Simulation summary

Q: What does DFT-r2SCAN give for GdCoSi3 (I4mm)?
A: The mean Bader charge (Gd) is 1.56 e, the mean Bader charge (Co) is -1.08 e and the mean Bader charge (Si) is -0.16 e.

Task: estimate the r2SCAN+rVV10 result for Ba2SnTe2Se2 (P21/m).
Answer: band centre from the valence band top (filled shells, Te 5s) -10.38 eV, electrons per atom (filled shells, Te 5p) 4.9, band centre from the valence band top (filled shells, Te 5p) -1.64 eV, electrons per atom (filled shells, Se 4p) 5.0 and band centre from the valence band top (filled shells, Se 4p) -2.22 eV

Task: estimate the r2SCAN + spin-orbit coupling result for Zn3PBr2F (Pm).
Answer: valence spin splitting 0.00 meV, conduction spin splitting 0.00 meV and conduction spin splitting coefficient α 0.06 eV Å

Q: What does DFT-r2SCAN give for Sc3Ni2Au (P4/mmm)?
A: The calculated band gap is 0.00 eV.

Q: What does DFT-r2SCAN give for ScTi2Ni4Ge4 (Immm)?
A: The electrons per atom (filled shells, Ge 4s) is 1.4, the band centre from the Fermi level (filled shells, Ge 4s) is -9.63 eV, the electrons per atom (filled shells, Ge 4p) is 3.3 and the band centre from the Fermi level (filled shells, Ge 4p) is -3.79 eV.

Task: estimate the DFT-r2SCAN result for Hf3Ti3CoTe2 (P-62m).
Answer: electrons per atom (filled shells, Hf 5d) 3.4, band centre from the Fermi level (filled shells, Hf 5d) -2.37 eV, electrons per atom (filled shells, Ti 3d) 3.0, band centre from the Fermi level (filled shells, Ti 3d) -1.52 eV, electrons per atom (filled shells, Co 3d) 7.8 and band centre from the Fermi level (filled shells, Co 3d) -2.10 eV

Q: What does DFT-r2SCAN give for Pt9InAl2 (P4/mmm)?
A: The reflectance (450 nm) is 66 %, the reflectance (550 nm) is 63 %, the reflectance (633 nm) is 61 % and the reflectance (650 nm) is 61 %.

Q: What does DFT-r2SCAN give for Sr2AlGe2 (C2/m)?
A: The states at the Fermi level per eV per atom of its element (Sr 4d) is 0.40, the states at the Fermi level per eV per atom of its element (Al 3p) is 0.35, the states at the Fermi level per eV per atom of its element (Ge 4s) is 0.036 and the states at the Fermi level per eV per atom of its element (Ge 4p) is 0.31.